Calculated properties

Formula  Case  Theory  Remark  Result
polar orthorhombic (Pca21) Hf0.5Zr0.5O2 with Ca on 3.12% of the cation sites and compensating vacancies on 1.56% of the O sites  stress-free, one quasi-random Zr16Hf15CaO63 cell, uniform polarization reversal with the polar and spacer layers swapping roles  HSE06 on r²SCAN+rVV10 geometries  not checked against measurements; the band's highest image may be no saddle; may be too low, as this method's own top may lie elsewhere; another path to the same state is lower  polarization switching barrier 46.9 meV per formula unit
wurtzite Ga0.75Sc0.25N with In on 2.08% of the cation sites  stress-free, one quasi-random Ga35Sc12InN48 cell, uniform polarization reversal through the layered hexagonal structure  GGA-PBEsol  not checked against measurements  polarization switching barrier 248.3 meV per formula unit; energy of the polarization-reversed state with respect to the starting state, for a fixed dopant arrangement 3.2 meV per formula unit; half the switched polarization along c 121.3 μC/cm²
boron-doped wurtzite Ga$_{0.75}$Sc$_{0.25}$N (16.7% of cation sites)  stress-free, one quasi-random Ga28Sc12B8N48 cell, lowest unconstrained path found for polarization reversal in 48 formula units  r²SCAN+rVV10  not checked against measurements  polarization switching barrier 36.1 meV per formula unit
polar orthorhombic (Pca21) ZrO$_2$ with Sr on 3.12% of the cation sites and compensating vacancies on 1.56% of the O sites  (111) film at -2% biaxial strain, one quasi-random Zr31SrO63 cell, uniform polarization reversal through the tetragonal structure  HSE06 on r²SCAN+rVV10 geometries  not checked against measurements  polarization switching barrier 35.7 meV per formula unit
lutetium-doped wurtzite Al$_{0.83}$Sc$_{0.17}$N (8.33% of cation sites)  stress-free, one quasi-random Al36Sc8Lu4N48 cell, lowest unconstrained path found for polarization reversal in 48 formula units  GGA-PBEsol  not checked against measurements  polarization switching barrier 64.0 meV per formula unit
wurtzite AlN co-doped with Mg (12.5% of cation sites) and Si (12.5% of cation sites)  stress-free, one quasi-random Al36Mg6Si6N48 cell, lowest unconstrained path found for polarization reversal in 48 formula units  HSE06 on r²SCAN+rVV10 geometries  not checked against measurements  polarization switching barrier 75.3 meV per formula unit
polar orthorhombic HfO$_2$ with Si substituting for 6.25% of the cations  (111) film at -1% biaxial strain, one quasi-random Hf30Si2O64 cell, uniform polarization reversal with oxygen crossing the cation planes, through Pbcm  r2SCAN meta-GGA  not checked against measurements  polarization switching barrier 199.9 meV per formula unit; energy of the polarization-reversed state with respect to the starting state, for a fixed dopant arrangement -4.7 meV per formula unit; half the switched polarization along c 84.2 μC/cm²
scandium-doped wurtzite GaN (41.7% of cation sites)  (0001) film at 0% biaxial strain, one quasi-random Ga28Sc20N48 cell, uniform polarization reversal through the layered hexagonal structure  GGA-PBEsol  not checked against measurements  polarization switching barrier 240.2 meV per formula unit; energy of the polarization-reversed state with respect to the starting state, for a fixed dopant arrangement -1.3 meV per formula unit
Al–Sc co-doped polar o-phase ZrO$_2$ (Pca2_1) with Al on 3.12% and Sc on 3.12% of cation sites, compensated by vacancies on 1.56% of O sites  stress-free, one quasi-random Zr30AlScO63 cell, uniform polarization reversal with the polar and spacer layers swapping roles  HSE06 on r²SCAN+rVV10 geometries  not checked against measurements  polarization switching barrier 35.1 meV per formula unit
polar orthorhombic (Pca21) Hf$_{0.5}$Zr$_{0.5}$O$_2$ with Gd on 6.25% of the cation sites and compensating vacancies on 1.56% of the O sites  (001) film at -3% biaxial strain, one quasi-random Hf15Zr15Gd2O63 cell, uniform polarization reversal through the tetragonal structure  GGA-PBEsol  not checked against measurements  polarization switching barrier 45.8 meV per formula unit; energy of the polarization-reversed state with respect to the starting state, for a fixed dopant arrangement 23.7 meV per formula unit; half the switched polarization along c 56.9 μC/cm²
polar orthorhombic (Pca21) Hf$_{0.5}$Zr$_{0.5}$O$_2$ with Ga on 6.25% of the cation sites and compensating vacancies on 1.56% of the O sites  (001) film at -3% biaxial strain, one quasi-random Hf15Zr15Ga2O63 cell, uniform polarization reversal through the tetragonal structure  r²SCAN+rVV10  not checked against measurements  polarization switching barrier 69.3 meV per formula unit; energy of the polarization-reversed state with respect to the starting state, for a fixed dopant arrangement 38.5 meV per formula unit; half the switched polarization along c 55.4 μC/cm²
wurtzite-phase GaN  (0001) film at 0% biaxial strain, lowest unconstrained path found for polarization reversal in 48 formula units  GGA-PBEsol  not checked against measurements  polarization switching barrier 120.1 meV per formula unit
ytterbium-doped wurtzite GaN (4.17% of cation sites)  stress-free, one quasi-random Ga46Yb2N48 cell, lowest unconstrained path found for polarization reversal in 48 formula units  r²SCAN+rVV10  not checked against measurements  polarization switching barrier 114.4 meV per formula unit
polar orthorhombic (Pca21) HfO$_2$ with Yb on 6.25% of the cation sites and compensating vacancies on 1.56% of the O sites  stress-free, one quasi-random Hf30Yb2O63 cell, uniform polarization reversal through the tetragonal structure  r²SCAN+rVV10  not checked against measurements; the tetragonal structure is distorted  polarization switching barrier 65.6 meV per formula unit; energy of the polarization-reversed state with respect to the starting state, for a fixed dopant arrangement 12.9 meV per formula unit; half the switched polarization along c 49.7 μC/cm²
polar orthorhombic (Pca21) Hf0.5Zr0.5O2 with In on 18.8% of the cation sites and compensating vacancies on 4.69% of the O sites  stress-free, one quasi-random Hf13Zr13In6O61 cell, lowest unconstrained path found for polarization reversal in 32 formula units  r2SCAN meta-GGA  not checked against measurements; the polar phase is strongly distorted; a more distorted form of the stress-free polar phase is lower; its saddle is one of uniform reversal  polarization switching barrier 35.2 meV per formula unit
o-Hf$_{0.5}$Zr$_{0.5}$O$_2$ (Pca2₁, polar)  (111) film at -1% biaxial strain, one quasi-random Hf16Zr16O64 cell, uniform polarization reversal through the tetragonal structure  DFT-LDA  not checked against measurements  polarization switching barrier 57.7 meV per formula unit; half the switched polarization along c 58.7 μC/cm²